Simulation summary

Q: What does GGA-PBEsol give for a sheet of PtSe2?
A: The electron affinity is 4.35 eV.

Q: What does HSEsol give for a sheet of F4GeMg (#1) (2 ML)?
A: The electron affinity is 1.68 eV.

Q: What does HSE06 give for Cd4Se2Te3Zn(010) surface (#44) (slab thickness = 6.6 Å)?
A: The electron affinity is 3.69 eV.

Task: estimate the HSE12s result for As5Ga4In(010) surface (#8) (slab thickness = 4.1 Å).
Answer: electron affinity 3.47 eV

Q: What does GGA-PBEsol give for CdHgTe4Zn2(010) surface (#8) (slab thickness = 4.4 Å)?
A: The electron affinity is 3.25 eV.

Q: What does HISS give for In3N2P(100) surface (#44) (slab thickness = 5.6 Å)?
A: The electron affinity is 4.11 eV.

Task: estimate the GGA-PBEsol result for GaO4Ta(001) surface (#12) (slab thickness = 6.4 Å).
Answer: electron affinity 3.13 eV

Task: estimate the HSE06 result for K3NiO2(100) surface (#136) (slab thickness = 6.0 Å).
Answer: electron affinity 1.57 eV

Task: estimate the r²SCAN result for KPZn(11-20) surface (#194) (slab thickness = 6.1 Å).
Answer: electron affinity 2.64 eV

Q: What does GGA-PBEsol give for the (11-20) surface of LiBeAs (P63mc) (3.8 Å film)?
A: The electron affinity is 2.86 eV.

Task: estimate the HSE06 result for C3GeSi4(100) surface (#31) (slab thickness = 8.0 Å).
Answer: electron affinity 4.35 eV

Q: What does GGA-PBEsol give for BaBi2CaHg(110) surface (#36) (slab thickness = 9.4 Å)?
A: The electron affinity is 3.50 eV.

Q: What does HSE06+D3(BJ) give for a sheet of AcBrFI (#160) (2 ML) (remark: doubtful)?
A: The electron affinity is 2.72 eV.

Task: estimate the r²SCAN result for AgO8P3(110) surface (#12) (slab thickness = 12.3 Å).
Answer: electron affinity 3.78 eV

Task: estimate the r²SCAN result for AsGa2Sb(100) surface (#4) (slab thickness = 7.6 Å).
Answer: electron affinity 4.22 eV

Task: estimate the vdW-DF3-opt1 result for a sheet of Hf3Zr2Se10 (C2/m) (2 layers).
Answer: electron affinity 5.29 eV